Calculated properties

r²SCAN+rVV10 run on Pca2₁ ZrO2 with 3.12% Ba on cation sites, compensated by vacancies on 1.56% of O sites, (111) film, equibiaxial strain +2%, one SQS realization, cell contents Zr31BaO63 finished: volume per cation = 34.99 Å3, ⟨δ_polar⟩ of the anions from fluorite sites = 0.266 angstrom, mean in-plane stress (tensile positive) = 5.7 GPa
r²SCAN+rVV10 run on freestanding (101)-oriented HfO2 thin film 8 cation layers thick, cut from the ferroelectric orthorhombic Pca2_1 phase, in-plane lattice biaxially strained by -1.5%, c is the polar axis, negative face decorated with H⁺ and positive face with OH⁻, each at 1 per 35 Å² (remark: not checked against measurements; sensitive to the arrangement of H; the k-mesh can miss a band edge) finished: bulk-referenced electron affinity (positive polarization face) = 1.44 eV, depth of the bulk conduction band minimum below the vacuum level of the negative polar face = 1.32 eV
LDA on rescaled PBEsol geometries run on TiN (1 1 2) surface (Fm-3m, no. 225), N-terminated (111) vicinal, no reconstruction, lowest-energy step termination at mid-range μ in PBEsol, lowest CN = 3 (N), N step excess of −0.33 atoms per period over bulk and terrace contributions (remark: not checked against measurements) finished: surface energy σ (chemical potentials midway between the pure elements' limits) = 3.33 J/m²
detailed balance with unit sticking on RPBE//rev-vdW-DF2 run on HCHO adsorbed on Ru(10-15) (remark: the same calculation in rev-vdW-DF2 missed its lab check on binding energies) finished: desorption rate constant at 200 °C, log10(k/s⁻¹) = 4.5, desorption rate constant at 300 °C, log10(k/s⁻¹) = 6.6, desorption rate constant at 400 °C, log10(k/s⁻¹) = 8.0
HSE06 on r²SCAN geometries run on InGaZnO4 in the amorphous phase, O atom (bonded to 1 In, 1 Ga and 1 Zn; 2.77 Å from the defect) at an O vacancy holding one H (charge +1; as H on metal; the missing O was bonded to 1 Ga and 2 Zn; nearest metals Ga at 1.7 Å, Zn at 2.2 Å, Zn at 2.3 Å, Ga at 3.2 Å and Ga at 3.4 Å) (remark: such values missed their lab check; a learned potential made the glass) finished: ¹⁷O C_Q = 5.48 MHz
RPBE on rescaled rev-vdW-DF2 geometries run on one copper atom incorporated on the nickel sublattice of NiSi at 4.0 Å below the Ni/Si-terminated (111) face, unit cell with b < a < c (remark: the same calculation in rev-vdW-DF2 missed its lab check on pure metals) finished: E_f(Cu_Ni) vs. solid Cu and FM bulk Ni = 1.23 eV
HSE06 (relaxed in HSE06) run on F on O's site in amorphous Ga-Zn oxide (Ga:Zn = 1:5), at an O site originally bonded to Ga at 1.84 Å, Zn at 1.96 Å, Zn at 2.06 Å, Zn at 2.15 Å (remark: a learned potential made the glass; not checked against measurements; one site in one model) finished: reaction energy for filling the oxygen vacancy with ½F2 (charge state 0 → +1, Fermi level at the CBM, negative if favorable) = -3.77 eV, reaction energy for filling the oxygen vacancy with ½F2 (charge state +2 → +1, Fermi level at the CBM, negative if favorable) = -5.53 eV
HSE06 run on ordered Sc0.125Al0.875N (Cm, no. 8), point defect Na_i, atomically ordered alloy, each species in equilibrium with its pure elemental phase (remark: a lower state may be missing; not checked against measurements) finished: E_form (EF at midgap) = 3.45 eV, most stable charge state with the Fermi level at midgap = 1 e, charge-state +1 formation energy (EF at the VB maximum) = 0.76 eV, charge-state 0 formation energy (EF at the VB maximum) = 5.77 eV